Simulation summary

- monoclinic (P21/c) Hf0.5Zr0.5O2 with Ti on 6.25% of the cation sites, clamped to the polar phase's (111) plane at -1% biaxial strain, in its own lowest orientation, one quasi-random Hf15Zr15Ti2O64 cell: r2SCAN+rVV10 (remark: not checked against measurements; the monoclinic phase is strongly distorted) mean static permittivity (at fixed strain) 23.6, static permittivity normal to the film (at fixed strain, with its long axis at about 55° to the film's normal, its twofold axis at about 55° to the film's normal and the normal within its acute angle) 21.3, mean optical permittivity 4.81, lowest principal static permittivity (at fixed strain) 16.4, middle principal static permittivity (at fixed strain) 23.3, highest principal static permittivity (at fixed strain) 31.1
- amorphous In-Ga-Zn oxide (In:Ga:Zn = 1:3:2), O atom (bonded to 2 Ga and 1 Zn; 3.03 Å from the defect) at an O vacancy (charge 0; the missing O was bonded to 1 In, 1 Ga and 1 Zn; nearest metals Zn at 1.7 Å, In at 2.0 Å, Ga at 2.6 Å, Zn at 3.2 Å and Ga at 3.6 Å): LAK on r2SCAN geometries (remark: such values missed their lab check; a learned potential made the glass) quadrupole coupling C_Q of ¹⁷O 5.07 MHz
- hexagonal AlN (aluminum nitride) in P63mc, N PKA, wurtzite, coordinated by 4 Al, 192-atom supercell at 0 K, recoil direction about 3° from [10-10] and 59° from the direction to a bonded neighbor, impact parameter 0.5 Å with the Al atom 3.6 Å ahead: r2SCAN molecular dynamics (remark: not checked against measurements) energy stored in the relaxed damage (after a recoil of 15.7 eV) 9.44 eV, energy stored in the relaxed damage (after a recoil of 17.2 eV) 8.87 eV
- amorphous In-Ga-Zn oxide (In:Ga:Zn = 5:1:3), O atom (bonded to 2 In and 1 Ga; 3.30 Å from the defect) at an O vacancy holding one H (charge +1; as H on metal; the missing O was bonded to 1 Ga and 2 Zn; nearest metals Ga at 1.8 Å, Zn at 2.0 Å, Zn at 2.3 Å, Zn at 2.9 Å and Zn at 3.2 Å): HSE06 on r2SCAN geometries (remark: such values missed their lab check; a learned potential made the glass) quadrupole coupling C_Q of ¹⁷O -4.21 MHz
- gas-phase reaction CH3C(CH2)OH → CH2CCH2 + H2O: r2SCAN+rVV10//PBE0-D3(BJ) (remark: the same calculation in ωB97M-V missed its lab check on main-group barriers) activation enthalpy at 298 K (one step) 314.8 kJ/mol
- amorphous InGaZnO_x (In/Ga/Zn molar ratio 4/2/3), O atom (neighbours Ga at 1.86 Å (which has 4 O), Zn at 1.92 Å (4 O), Zn at 2.05 Å (5 O); 2.64 Å from the defect) at an O vacancy holding one H (charge -1; as H on metal; the missing O was bonded to 1 In, 1 Ga and 1 Zn; nearest metals Zn at 1.8 Å, In at 1.8 Å, In at 2.8 Å, In at 2.9 Å and Ga at 3.1 Å): r²SCAN (remark: not checked against measurements; a learned potential made the glass; metals trap two of the electrons, and in HSE06 such forms are almost never as stable as charge +1; without the cell's charged background, about 0.2 eV higher per unit of positive charge; with the core hole its sign may differ) initial-state O 1s binding-energy shift (relative to its element's mean in the defect-free film) -0.42 eV, initial-state O 1s binding-energy shift (relative to the same atom without the defect) -0.66 eV
- α-cristobalite SiO2(101) with 4.9 single silanols per nm², etch step (*O)3SiCl + H2O(g) → (*O)3Si(OH) + HCl(g) (H2O replacing Cl), 1.63 nm² cell: r2SCAN+rVV10 (remark: so low a frequency is only rough) lower bound on the transition state's imaginary frequency 85 cm-1
- interstitial H near the interface of Al2O3 on GaN(0001), 3.7 Å into the amorphous Al2O3 from interface 1, the Ga face, (0001), of GaN against Al2O3, bonded to 1 O at charge +1, bonded to 2 Al at charge -1: HSE06 (remark: one site in one model) net spin moment (charge state -1) 0.00 μB, length of the H atom's shortest bond, to Al (charge state -1) 1.609 Å, intrinsic atomic orbital (IAO) charge of the H atom (charge state -1) -0.28 e
- 4H-SiC in P63mc, oxygen on the carbon site (O(C)), 4H polytype, charge 0, Cs symmetry, atom: the defect's O, with 2 Si as neighbours: r²SCAN single-atom (Einstein) wavenumber (stiffest axis, with all other atoms held) 795 cm-1, single-atom (Einstein) wavenumber (middle axis, with all other atoms held) 391 cm-1, single-atom (Einstein) wavenumber (softest axis, with all other atoms held) 299 cm-1
- clean ruthenium (0001) surface, reaction thiophene → C4H4S* (with its ring open), cell footprint 1.01 nm²: RPBE//r2SCAN+rVV10 (remark: r2SCAN+rVV10 missed its lab check on barriers) activation barrier (from the adsorbed state) 0.27 eV, transition-state energy (relative to the separated reactants) -0.77 eV
- monoclinic HfZrO4 (hafnium zirconium oxide) in Pc, nitrogen on the oxygen site (N(O)), polar orthorhombic phase, Hf and Zr in alternate (001) planes, charge +1, on the O site with 2 Hf at 2.04 to 2.13 Å and 1 Zr at 2.17 Å, atom: N with 1 O at 1.54 Å, 2 Hf at 2.15 to 2.20 Å and 2 Zr at 2.29 to 2.91 Å, part of the defect: PBEsol ΔSCF on r2SCAN geometries (remark: such values missed their lab check) core-level N 1s binding-energy shift (relative to N on O's site at charge -1) 2.54 eV
- Pt on Mo's site in free-standing monolayer 2H-MoTe2: HSE06 (remark: a hybrid suits the metal reservoir poorly; not checked against measurements) formation energy when neutral (from fcc Pt and bcc Mo) 1.70 eV
- polar o-ZrO2 with 6.25% of the cations replaced by Y and 1.56% of the O sites left vacant as compensation, (001) thin film, -2% epitaxial strain, one Zr30Y2O63 SQS supercell, lowest unconstrained path found for ferroelectric switching of 32 f.u.: r2SCAN+rVV10 volume per cation site (at the transition state) 33.32 Å³, calculated band gap (at the transition state) 4.13 eV
- decomposition of adsorbed CH3NC to adsorbed CH3N and adsorbed atomic carbon on the Mo(321) surface: harmonic transition-state theory on r2SCAN+rVV10//rev-vdW-DF2 (remark: the same calculation in rev-vdW-DF2 missed its lab check on barriers) log10 of the forward rate constant in s⁻¹ (200 °C) 4.5, log10 of the forward rate constant in s⁻¹ (300 °C) 6.0, log10 of the forward rate constant in s⁻¹ (400 °C) 7.1, log10 of the backward rate constant in s⁻¹ (300 °C, per site at unit coverages) -0.9
- Ti(cyclo[CCHCHCHCHCH])(C6H6) adsorbed on Si-terminated C54-TiSi2(111): r2SCAN+rVV10//rev-vdW-DF2 (remark: the same calculation in rev-vdW-DF2 missed its lab check) formation energy (against Ti(s), CH4(g) and H2(g)) 12.97 eV
- Al in place of Hf paired with a vacancy of O at the 180° domain wall on (010) in polar orthorhombic (Pca21) Hf0.5Zr0.5O2, with the tetragonal pattern kept and the polar layers in register, cations ordered in planes that alternate along c, charge +1, defect at (0, 0, 0) and (-0.25, -0.25, 0.25) of the non-polar parent's cell, 3-fold O site, one defect per 53 Å² of wall: LDA on r2SCAN+rVV10 geometries (remark: not checked against measurements; uncorrected for its images' field, which can attract the wall) size of its energy difference between the two domains 0.077 eV
- Ge(100)-2×1 with the dangling bond of every dimer atom saturated by one H, etch step (*Ge)2(*GeH)GeH + H2O(g) + H2O(g) → (*Ge)(*GeH)GeH(OH) + *GeH + H2O(g) (H2O breaking the Ge-Ge back bond, with a second H2O as the proton's relay), computational cell spanning 1.28 nm² in the surface plane: RPBE//r2SCAN+rVV10 (remark: r2SCAN+rVV10 missed its lab check on barriers) activation barrier (from the adsorbed state) 1.98 eV, transition-state energy (relative to the separated reactants) 2.07 eV, reverse barrier (from the adsorbed products) 0.98 eV, overall barrier (largest rise from any state to a later one, desorption included) 2.07 eV
- gas-phase reaction TaEt5 + H2S → TaEt4(SH) + C2H6: CCSD(T)//PBE0-D3(BJ) (remark: not checked against measurements; the barrier from the reactants' complex may be much higher) activation enthalpy at 298 K (one step, from separated reactants) 22.0 kJ/mol
- Ir(CH2CHCH2)(CO)2 + HCl → IrH(CH2CHCH2)Cl(CO)2 (gas phase, oxidative addition): transition-state theory with Eckart tunneling on PBE0-D3(BJ)//ωB97X-D3(BJ) (remark: the same calculation in ωB97M-V missed its lab check on rates; may be far slower at low pressure) log10 of the rate constant in cm³ molecule⁻¹ s⁻¹ (100 °C, high-pressure limit) -17.8, log10 of the rate constant in cm³ molecule⁻¹ s⁻¹ (200 °C, high-pressure limit) -16.9, log10 of the rate constant in cm³ molecule⁻¹ s⁻¹ (300 °C, high-pressure limit) -16.2, log10 of the rate constant in cm³ molecule⁻¹ s⁻¹ (400 °C, high-pressure limit) -15.7
- 4L-MoSe2 (AbA CaC AcA CbC), site order: bottom to top, uppercase = anion: r2SCAN+rVV10 lattice constant (fixed at the lone layer's) 3.302 Å
- electron-induced loss of a singly charged fluorine cation from gas-phase SnF(NH2)2 leaving neutral Sn(NH2)2 and 2 free electrons: ωB97M-V//ωB97X-D3(BJ) (remark: not checked against measurements) thermochemical threshold energy at 0 K 20.56 eV
- gaseous 2-dimethylaminoethanol (Hdmae), C atom (bonded to 2 H, O and C), isolated-molecule calculation: r2SCAN on r2SCAN+rVV10 geometries Bader charge of C (ground state) 0.59 e, Bader charge of C (with the core hole, counting its charge) -0.54 e
- an isolated pair of neutral He and Ru atoms, lowest electronic state found, relative to the separate atoms: scalar-relativistic r2SCAN (remark: not checked against measurements) interaction energy (0.3 Å apart) 789.1 eV, interaction energy (0.35 Å apart) 554.4 eV, interaction energy (0.4 Å apart) 394.2 eV, interaction energy (0.45 Å apart) 283.9 eV, interaction energy (0.5 Å apart) 207.3 eV, interaction energy (0.6 Å apart) 115.5 eV
- InGaZnO4 with an amorphous structure, O atom (bonded to 3 In and 1 Zn; 2.53 Å from the defect) at an O vacancy holding one H (charge -1; as H on metal; the missing O was bonded to 3 In and 1 Zn; nearest metals Zn at 1.7 Å, In at 2.0 Å, In at 2.3 Å, In at 2.3 Å and Zn at 3.0 Å): HSE06 on r2SCAN geometries (remark: such values missed their lab check; a learned potential made the glass; it may ionize in a larger cell; metals trap two of the electrons, and in HSE06 such forms are almost never as stable as charge +1; the sign means little, as η is near 1) quadrupole coupling C_Q of ¹⁷O 2.03 MHz